First-principles data

| formula | system | functional | remark | result |
|---|---|---|---|---|
| gaseous CHClI2 | name: chlorodiiodomethane | G0W0@ωB97X-D3(BJ)//ωB97X-D3(BJ) | not checked against measurements | binding energy of occupied level 10 (counted from the highest, with levels of like energy grouped) 21.8 eV; binding energy of occupied level 11 (counted from the highest, with levels of like energy grouped) 23.5 eV; binding energy of occupied level 12 (counted from the highest, with levels of like energy grouped) 27.2 eV |
| SnSSe/SnS2 heterobilayer (SnSSe on top, Se-Sn-S from the bottom) with the top layer slid 5/6 of the long cell diagonal from AbC CbA stacking | commensurate cell strained to a common lattice, A/B/C lettering from the lowest plane up, upper case for anions, AbC AcB at a shift of 1/3 | r²SCAN+rVV10 | not checked against measurements | energy relative to AbC AcB stacking 48.49 meV per unit cell; interlayer spacing between the facing atomic planes 3.547 Å; electrostatic potential step (vacuum above minus below) -298.6 mV |
| (111)-oriented bixbyite In2O3 with a bare surface | Mo atom (bonded to 6 F, and to O of the surface) of intact adsorbed MoF6, 0.56 nm⁻² coverage | r²SCAN on r²SCAN+rVV10 geometries | partly dissociated, with a bond stretched by over 18%; at best metastable, as a reacted form is lower; a bond of the surface opens; less sure, as electrons probably drifted into a level that the hole pulls down | Bader charge of Mo (with the core hole, counting its charge) 2.75 e; adsorbate's gain of Bader electrons with the core hole (which overstates the charge transfer) 0.69 |
| cubic boron nitride | Fe dopant on a B site, charge state -2, 3 unpaired electrons, free-carrier scattering neglected, defect concentration 1 × 10²⁰ cm⁻³ | r²SCAN + T-matrix and Boltzmann transport | this method missed its lab check on dopants that give free carriers; the defect's scattering is probably a little low; leaves out scattering by the defect's spin or reorientation | lattice thermal conductivity at 200 K 515 W/(m K); lattice thermal conductivity at 400 K 275 W/(m K); lattice thermal conductivity at 600 K 231 W/(m K) |